DFT results

harmonic transition-state theory on rev-vdW-DF2 run on cleavage of one F atom from adsorbed TiNF to form TiN* and F* on the N/Ti termination of TiN(100) (remark: this method missed its lab check on barriers) finished: log10 of the forward rate coefficient in s⁻¹ at 200 °C = -5.7, log10 of the forward rate coefficient in s⁻¹ at 300 °C = -2.5, log10 of the forward rate coefficient in s⁻¹ at 400 °C = -0.3, log10 of the reverse rate constant in s⁻¹ at 300 °C, per site at unit coverages = 6.0
harmonic transition-state theory on r2SCAN+rVV10//rev-vdW-DF2 run on reaction SiN(CH3)2* → N(CH3)2* + Si* on Si-terminated TiSi(210) (axes b < c < a) (remark: the same calculation in rev-vdW-DF2 missed its lab check on barriers) finished: log10 of the forward rate coefficient in s⁻¹ at 200 °C = 3.8, log10 of the forward rate coefficient in s⁻¹ at 300 °C = 5.5, log10 of the forward rate coefficient in s⁻¹ at 400 °C = 6.7, log10 of the reverse rate constant in s⁻¹ at 300 °C, per site at unit coverages = 7.7
harmonic transition-state theory on r2SCAN+rVV10//rev-vdW-DF2 run on the reaction SiHF* → SiF* + H* on Mo/Si-terminated tetragonal MoSi2(110) (remark: the same calculation in rev-vdW-DF2 missed its lab check on barriers) finished: log10 of the forward rate coefficient in s⁻¹ at 200 °C = 5.6, log10 of the forward rate coefficient in s⁻¹ at 300 °C = 7.0, log10 of the forward rate coefficient in s⁻¹ at 400 °C = 7.9, log10 of the reverse rate constant in s⁻¹ at 300 °C, per site at unit coverages = 7.6
harmonic transition-state theory on optB88-vdW//rev-vdW-DF2 run on loss of one H atom from adsorbed N₂H₄ to the Rh(111) surface, leaving NH₂NH* and H* (remark: the same calculation in rev-vdW-DF2 missed its lab check on barriers) finished: log10 of the forward rate coefficient in s⁻¹ at 200 °C = 5.6, log10 of the forward rate coefficient in s⁻¹ at 300 °C = 6.9, log10 of the forward rate coefficient in s⁻¹ at 400 °C = 7.8, log10 of the reverse rate constant in s⁻¹ at 300 °C, per site at unit coverages = 3.4, log10 of the reaction probability per gas-surface collision at 300 °C = 0.0
harmonic transition-state theory on rev-vdW-DF2 run on surface reaction BCl2_ads → BCl_ads + Cl_ads on single-crystal Cu(111) (remark: this method missed its lab check on barriers) finished: log10 of the forward rate coefficient in s⁻¹ at 200 °C = 10.2, log10 of the forward rate coefficient in s⁻¹ at 300 °C = 10.6, log10 of the forward rate coefficient in s⁻¹ at 400 °C = 10.9, log10 of the reverse rate constant in s⁻¹ at 300 °C, per site at unit coverages = 7.4
harmonic transition-state theory on RPBE//rev-vdW-DF2 run on reaction dmbd* → CH3C(CH2)C(CH2)CH2* + H* on Ru/Si-terminated CsCl-type RuSi(110), dmbd: 2,3-dimethylbutadiene finished: log10 of the forward rate coefficient in s⁻¹ at 200 °C = 5.1, log10 of the forward rate coefficient in s⁻¹ at 300 °C = 6.5, log10 of the forward rate coefficient in s⁻¹ at 400 °C = 7.5, log10 of the reverse rate constant in s⁻¹ at 300 °C, per site at unit coverages = 11.9, log10 of the reaction probability per gas-surface collision at 300 °C = -13.7
harmonic transition-state theory on rev-vdW-DF2 run on surface reaction CFC(O)O_ads → CC(O)O_ads + F_ads on single-crystal Ru(0001) (remark: this method missed its lab check on barriers) finished: log10 of the forward rate coefficient in s⁻¹ at 200 °C = 9.9, log10 of the forward rate coefficient in s⁻¹ at 300 °C = 10.5, log10 of the forward rate coefficient in s⁻¹ at 400 °C = 10.9, log10 of the reverse rate constant in s⁻¹ at 300 °C, per site at unit coverages = 1.4
harmonic transition-state theory on r2SCAN+rVV10//rev-vdW-DF2 run on *SiH2N(C(CH3)(NCH3))(CH3) → *SiHN(C(CH3)(NCH3))(CH3) + *H over Ir(111) (remark: the same calculation in rev-vdW-DF2 missed its lab check on barriers; the saddle is mainly another motion than the bond's breaking) finished: log10 of the forward rate coefficient in s⁻¹ at 200 °C = 13.0, log10 of the forward rate coefficient in s⁻¹ at 300 °C = 13.0, log10 of the forward rate coefficient in s⁻¹ at 400 °C = 13.0, log10 of the reverse rate constant in s⁻¹ at 300 °C, per site at unit coverages = 3.6
harmonic transition-state theory on RPBE//rev-vdW-DF2 run on cleavage of hydrogen from surface-bound AlH(CH3)2, with Al(CH3)2 and H both staying adsorbed, on Al3Ti(110) terminated by aluminum finished: log10 of the forward rate coefficient in s⁻¹ at 200 °C = 10.0, log10 of the forward rate coefficient in s⁻¹ at 300 °C = 10.6, log10 of the forward rate coefficient in s⁻¹ at 400 °C = 11.1, log10 of the reverse rate constant in s⁻¹ at 300 °C, per site at unit coverages = 10.4, log10 of the reaction probability per gas-surface collision at 300 °C = -0.8
harmonic transition-state theory on r2SCAN+rVV10//rev-vdW-DF2 run on H elimination from cyclo[CH2CH2CH2CHCH]* to give cyclo[CH2CH2CHCHCH]* + H* on the Si-terminated (011) face of PtSi (b < a < c) (remark: the same calculation in rev-vdW-DF2 missed its lab check on barriers; no saddle, as the path falls straight to the products) finished: log10 of the forward rate coefficient in s⁻¹ at 200 °C = 1.2, log10 of the forward rate coefficient in s⁻¹ at 300 °C = 3.3, log10 of the forward rate coefficient in s⁻¹ at 400 °C = 4.8, log10 of the reverse rate constant in s⁻¹ at 300 °C, per site at unit coverages = 0.8, log10 of the reaction probability per gas-surface collision at 300 °C = 0.0
harmonic transition-state theory on rev-vdW-DF2 run on reaction Ni(CH3CH(CH3)NCHCHNC(CH3)CH3)(iPr-dad)* → Ni(iPr-dad)* + CH3CH(CH3)NCHCHNC(CH3)CH3* on Ni/Si-terminated NiSi(111), iPr-dad: 1,4-diisopropyl-1,4-diazabutadiene (remark: this method missed its lab check on barriers; close to its periodic image, so may depend on the cell's size; the barrier may be far too high, as the path may not begin at the reactant's lowest pose; no saddle was found on the path) finished: log10 of the forward rate coefficient in s⁻¹ at 200 °C = 2.2, log10 of the forward rate coefficient in s⁻¹ at 300 °C = 3.7, log10 of the forward rate coefficient in s⁻¹ at 400 °C = 4.8
harmonic transition-state theory on rev-vdW-DF2 run on bond-breaking step that turns adsorbed CoH(PF3) into adsorbed Co(PF3) plus hydrogen adatom on Co/Si-terminated CoSi(100) (remark: this method missed its lab check on barriers) finished: log10 of the forward rate coefficient in s⁻¹ at 200 °C = 8.5, log10 of the forward rate coefficient in s⁻¹ at 300 °C = 9.4, log10 of the forward rate coefficient in s⁻¹ at 400 °C = 10.0, log10 of the reverse rate constant in s⁻¹ at 300 °C, per site at unit coverages = 13.0
harmonic transition-state theory on RPBE//rev-vdW-DF2 run on the reaction CH3CH2CH2C* → CH3CH2CHC* + H* on Ni(111) finished: log10 of the forward rate coefficient in s⁻¹ at 200 °C = 4.1, log10 of the forward rate coefficient in s⁻¹ at 300 °C = 5.7, log10 of the forward rate coefficient in s⁻¹ at 400 °C = 6.8, log10 of the reverse rate constant in s⁻¹ at 300 °C, per site at unit coverages = 7.0
harmonic transition-state theory on RPBE//rev-vdW-DF2 run on Co(CO)3(NO)* + O* → Co(CO)2(NO)* + CO2* step on the (0001) surface of Co (remark: a ligand is bound by another atom than usual; only an estimate, as no saddle converged) finished: 200 °C forward rate constant per site at unit coverages, log10(k/s⁻¹) = -0.2, 300 °C forward rate constant per site at unit coverages, log10(k/s⁻¹) = 2.3, 400 °C forward rate constant per site at unit coverages, log10(k/s⁻¹) = 4.1
harmonic transition-state theory on rev-vdW-DF2 run on cleavage of iodine from surface-bound SiCl3I, with SiCl3 and I both staying adsorbed, on Mo3Si(110) terminated by silicon (remark: this method missed its lab check on barriers; an adsorbed state has a lower form, perhaps behind a barrier; DFT didn't follow the whole path) finished: log10 of the forward rate coefficient in s⁻¹ at 200 °C = 11.5, log10 of the forward rate coefficient in s⁻¹ at 300 °C = 11.7, log10 of the forward rate coefficient in s⁻¹ at 400 °C = 11.8
harmonic transition-state theory on RPBE//rev-vdW-DF2 run on surface reaction Mo(CH2CHCH2)4_ads → Mo(CH2CHCH2)3(CH2CHCH)_ads + H_ads on single-crystal Mo(110) (remark: the barrier may be too low, as DFT didn't follow the whole path) finished: log10 of the forward rate coefficient in s⁻¹ at 200 °C = 3.7, log10 of the forward rate coefficient in s⁻¹ at 300 °C = 5.3, log10 of the forward rate coefficient in s⁻¹ at 400 °C = 6.5, log10 of the reverse rate constant in s⁻¹ at 300 °C, per site at unit coverages = -22.5, log10 of the reaction probability per gas-surface collision at 300 °C = -6.5